At the DD-r2SCAN level, a Cr$_{Zr}$ center in monoclinic O$_2$Zr [P2$_1$/c, monoclinic] (spin magnetic moments of 0 and 1 μB in charge states +2 and +1, respectively) (remark: the same atoms are lower as another defect; the spin is unsure) shows a configuration-coordinate difference ΔQ between the q = +2 and q = +1 equilibrium geometries of 3.01 amu^½ Å and a peak atomic displacement for the +2/+1 charge-state pair of 0.38 angstrom. At the DD-r2SCAN level, interstitial Pt in 4H-SiC [P63mc] (in its lowest form at each charge) (remark: not checked against measurements) shows a relaxation volume for q = +1, E$_F$ at the VBM of 21.4 Å³, a relaxation volume for q = +1, E$_F$ at the CBM of 21.8 Å³, a ∂E^f/∂ε$_{biax}$, (001) plane, tensile ε > 0, q = +1, E$_F$ = VBM of -670 meV/%, a rate of change of the formation energy with uniaxial-stress tensile strain along [100], q = +1, Fermi energy at the valence band edge, lowest value over orientations of -291 meV/% and a max. dE_f/dε over orientations (uniaxial stress ∥ [100], tensile ε > 0, q = +1, E$_F$ = E$_{VBM}$) of -224 meV/%. According to TASK on r2SCAN geometries, GaAs (F-43m) with Cd on 6.25% of the Ga sites (1.4×10²¹ cm⁻³) (periodic array of neutral dopants, at the undoped r2SCAN lattice, no spin-orbit coupling) (remark: not checked against measurements) has a v$_{doped}$/v$_{undoped}$ (band velocity at the Fermi surface, supercell folding corrected) of 0.95, a spectral weight of the unfolded band at the Fermi surface of 76 %, a cadmium admixture in the band at the Fermi energy of 6.1 % and a projection of the pristine host band onto the atom the dopant replaces, at the Fermi surface of 1.7 %. At the r2SCAN+rVV10 level, the 180° domain wall on the (10-10) plane in wurtzite AgI (IDB* model of the zigzag inversion domain boundary, ε$_{11}$ = ε$_{22}$ = +3% (3 = polar axis)) shows a mean Ag bond length inside a domain of 2.845 angstrom, a ⟨d(Ag)⟩ at the DW of 2.881 angstrom and a mean silver bond length at the transition state of the moving domain wall of 2.859 angstrom. According to ωB97M(2)//PBE0-D3(BJ), the gas-phase reaction ZnMe(hfac) → ZnMe + hfac (hfac: hexafluoroacetylacetonato) (remark: not checked against measurements) has a bond dissociation energy at 298 K (as an enthalpy) of 440.1 kJ/mol. At the DD-RSH-CAM level, a B$_{N}$ center in Al$_7$GaN$_8$ [Cm, monoclinic] (ordered alloy, Wyckoff 4b, NN: 3 Al + 1 Ga, d$_{avg}$ = 1.90 Å) shows a charge-state transition level (3+/4+) referenced to the VBM of 2.00 eV, a charge-state transition level (3+/4+) under the CBM of 3.99 eV, a charge-state transition level (0/1+) referenced to the VBM of 2.34 eV, a charge-state transition level (0/1+) under the CBM of 3.64 eV, a charge-state transition level (1-/0) referenced to the VBM of 3.31 eV and a charge-state transition level (1-/0) under the CBM of 2.68 eV. According to rev-vdW-DF2//r2SCAN+rVV10, MoCl5 adsorbed on a full inhibitor layer of 1,3-dimethylimidazol-2-ylidene (bound by IMe → C5H7N2* + ½ H2; 2.6 per nm²), less one molecule per cell, on bare (110) face of molybdenum (surface cell area 1.54 nm²) (remark: not checked against measurements) has a molecular adsorption energy (negative if bound) of -5.27 eV. According to ωB97M-V//ωB97X-D3(BJ), electron-impact dissociative attachment of NBr$_3$ gas forming NBr$_2$ and Br⁻ (remark: not checked against measurements) has a thermodynamic threshold energy at 0 K of -2.12 eV. According to LAK on r2SCAN geometries, a Zn atom (bonded to 4 O; 3.03 Å from the defect) at interstitial H (charge -1; as a hydroxyl; nearest metals In at 2.5 Å, Zn at 2.5 Å, In at 2.9 Å, Zn at 3.0 Å and In at 3.2 Å) in amorphous In-Ga-Zn-O (In:Ga:Zn = 2:2:1) (remark: such values missed their lab check; a learned potential made the glass; metals trap two of the electrons, and in HSE06 such forms are almost never as stable as charge +1; includes a lasting rearrangement of the glass) has a ⁶⁷Zn quadrupole coupling constant (C_Q) of 10.9 MHz. According to PBEsol ΔSCF on r2SCAN+rVV10 geometries, a surface Ru atom (bonded to 9 Ru, and to Ti of the adsorbate; level with the adsorbate-free surface's top heavy atom; one of 2 alike) beside the adsorbed product of the step Ti(NMe2)3* → Ti(NMe2)2* + NMe2* (earlier: Ti(NMe2)4 dissociates at its bond to NMe2) on bare Ru(0001) (coverage 0.99 per nm²) (remark: its lab check passed, but had no case like this; the product may have lower forms) has a Ru 3d5/2 core-electron binding energy (CEBE) from E$_F$ on a scale anchored to one measured line of 279.59 eV and a Ru 3d5/2 core-level shift with respect to the substrate line of -0.41 eV. According to LDA, ZrO$_2$:Ba (Pca2₁, 3.12% cation-site substitution, 1.56% of O sites vacant for charge balance) (at zero stress, single quasirandom Zr$_{31}$BaO$_{63}$ supercell without domain walls, tensor axes: 1 long axis, 3 along P (P = 0 in fluorite)) (remark: not checked against measurements) has an elastic constant C$_{11}$ of 380 GPa, an elastic constant C$_{22}$ of 354 GPa, an elastic constant C$_{33}$ of 349 GPa, an elastic constant C$_{23}$ of 119 GPa, an elastic constant C$_{13}$ of 121 GPa and an elastic constant C$_{12}$ of 152 GPa. According to PBEsol on rescaled r2SCAN geometries, an excess nitrogen atom in a-TiSi (avg. over cells, lowest-energy site occupancy 1/2, equilibrium with N$_2$ (ideal gas)) (remark: not checked against measurements; a site's energy may be too low, if the glass itself settled; a learned potential made the glass) has a log10 of the gas pressure in bar at 25 °C of -72.0, a log10 of the gas pressure in bar at 100 °C of -55.7 and a log10 of the gas pressure in bar at 400 °C of -26.9. According to ωB97X-D3(BJ), gaseous WBr⁻ (quintet, anion of: tungsten monobromide) (remark: a ground state's spin is unsure) has a zero-point vibrational energy (ZPVE) of 0.013 eV and a harmonic wave number ν̃_harm of 206 cm⁻¹. According to harmonic transition-state theory on optB88-vdW//rev-vdW-DF2, the reaction AlH2I* → AlHI* + H* on Al/Ir-terminated IrAl(110) (remark: the same calculation in rev-vdW-DF2 missed its lab check on barriers; a bond is so stretched that an adsorbate may be little more than its pieces) has a log10(k$_f$/s⁻¹) at 200 °C of 12.5, a log10(k$_f$/s⁻¹) at 300 °C of 12.7, a log10(k$_f$/s⁻¹) at 400 °C of 12.8 and a log10 of the reverse rate constant in s⁻¹ at 300 °C, per site at unit coverages of 9.6. At the HSE06 level, AlN (wurtzite), Sc content 25% of cation sites (no applied stress, one SQS realization with cell contents Al$_{36}$Sc$_{12}$N$_{48}$, uniformly poled (one domain)) shows a piezoelectric coefficient e$_{33}$ of 2.27 C/m2, a piezoelectric coefficient e$_{31}$ of -0.71 C/m2, a piezoelectric coefficient e$_{15}$ of -0.26 C/m2 and an effective thin-film piezoelectric coefficient e$_{31}$,f of -1.91 C/m2. According to LAK on r2SCAN geometries, a Zn atom (with a share of the trapped electrons; neighbours O at 1.98, 2.03 and 2.03 Å; nearest metal Zn at 2.52 Å; 1.76 Å from the defect) at an O vacancy (charge 0; the missing O was bonded to 4 Zn; nearest metals Zn at 1.5 Å, Zn at 1.8 Å, Zn at 1.9 Å, Zn at 3.2 Å and Zn at 3.3 Å) in amorphous In-Ga-Zn-O (In:Ga:Zn = 1:1:4) (remark: such values missed their lab check; a learned potential made the glass) has a ⁶⁷Zn quadrupole coupling constant (C_Q) of 12.7 MHz and an EFG asymmetry parameter η of 0.53. According to HSE06-D3(BJ)//r2SCAN+rVV10, the etch step H(g) → H (on the site's own Si), with the surface's Si-Si (the named bond) parted (the first reaction of H• near the Si-Si back bond of (*Si)2SiCl2; once the site has reacted with 1 Cl2) on Si(111) whose top-layer Si atoms each carry one Cl (1.15 nm² supercell) (remark: this method missed its lab check on barriers; an adsorbed atom starts beneath the surface; another bond may react more easily; includes the strain of a crowded layer; its electronic state is in doubt; semilocal DFT tends to lower or remove radicals' barriers; the path was followed in a higher electronic state) has an E$_a$,rev of 2.35 eV. At the RPBE//rev-vdW-DF2 level, atomic Br adlayer on Si-terminated Mo$_3$Si(110) (supercell area of 1.35 nm²) (remark: not checked against measurements; the surface itself rearranges; at best metastable in rev-vdW-DF2) shows a ΔE$_f$ per adsorbate at 11.1 nm^-2 vs. Br$_2$(g), mean of -0.46 eV. At the r2SCAN level, migration of the Sn interstitial in Cu$_2$O [Pn-3m, cubic] (path: the lowest for long-range travel, charge +2) (remark: a rival form or path lies close; not checked against measurements) shows an activation volume for migration (positive when the barrier increases with pressure) of -9.6 Å³, a minimum ∂E$_m$/∂ε$_{biax}$ over orientations, (001) plane, tensile strain positive of -58 meV/%, a maximum ∂E$_m$/∂ε$_{biax}$ over orientations, (001) plane, tensile strain positive of 64 meV/%, a lowest (signed) strain coefficient of the migration energy among orientations, under uniaxial tension along [110] of -65 meV/% and a (∂E$_m$/∂ε)_max over orientations, uniaxial stress along [110], tension positive of 41 meV/%. According to HISS, F-decorated O vacancy near the interface of amorphous HfO$_2$ on amorphous SiO$_2$ (0.3 Å into the a-HfO$_2$ from interface 1) (remark: one site in one model; a lower structure may be missing; its depth differs with its charge; not checked against measurements) has an energy gain on capture of a free F atom (positive if bound), Fermi level at the a-HfO$_2$ valence band maximum of 2.56 eV and a dissociation energy for release of a free F atom, E$_F$ at midgap of a-HfO$_2$ of 5.74 eV. At the PBE0-D3(BJ) level, the gas-phase reaction V(vinyl)Cl3 → VCl3 + vinyl (remark: not checked against measurements) shows a bond dissociation energy at 298 K (as an enthalpy) of 199.7 kJ/mol and an entropy of reaction at 298 K and 1 bar of 169 J/(mol K). At the HSE06 level, a W$_{Si}$ center in N$_2$OSi$_2$ [Cmc2$_1$, orthorhombic] (using elemental reference phases for the atomic chemical potentials) (remark: a hybrid suits this metal reservoir poorly; not checked against measurements) shows a defect formation energy at mid-gap of 5.30 eV, a stable charge state q at midgap E$_F$ of 0.00 e, a formation energy E$_f$ of the defect with charge +2 for a Fermi level at the top of the valence band of 0.76 eV, a formation energy E$_f$ of the defect with charge +1 for a Fermi level at the top of the valence band of 2.30 eV, a formation energy E$_f$ of the defect with charge 0 for a Fermi level at the top of the valence band of 5.30 eV and a formation energy E$_f$ of the defect with charge -1 for a Fermi level at the top of the valence band of 10.24 eV. At the ωB97M-V//ωB97X-D3(BJ) level, gaseous Al(vinyl)2 (name: divinylaluminium) shows an Al 3p contribution to the orbital occupied by the extra electron at the optimized anion geometry of 40 %, an Al 3s contribution to the orbital occupied by the extra electron at the optimized anion geometry of 36 %, a C 2p contribution to the orbital occupied by the extra electron at the optimized anion geometry of 8 %, a H 1s contribution to the orbital occupied by the extra electron at the optimized anion geometry of 5 %, a C 2s contribution to the orbital occupied by the extra electron at the optimized anion geometry of 4 % and a contribution from outside the free atoms' occupied shells to the extra electron's orbital in the optimised anion of 6 %. At the DD-PBE0 on r2SCAN geometries level, an K atom inserted into amorphous Zn$_2$SiO$_4$ (q = +1 e, averaged over the simulation cells) (remark: not checked against measurements; a learned potential made the glass; a lower path may be missing) shows a ΔE‡ for 10 Å migration from the lowest-energy site of 2.68 eV.